DFT results

## Rb$_{2}$ZnBr$_{4}$ (P2$_{1}$/m)
r2SCAN+rVV10 results
density: 3.87 g/cm3
signed distance to the hull of all other phases (positive above): -14 meV atom⁻¹
cohesive energy per atom: 2.94 eV atom⁻¹

## Ba$_{2}$LaFeO$_{6}$ (Fm$\bar{3}$m)
r2SCAN+U results
net spin moment: 0.00 Bohr magnetons per atom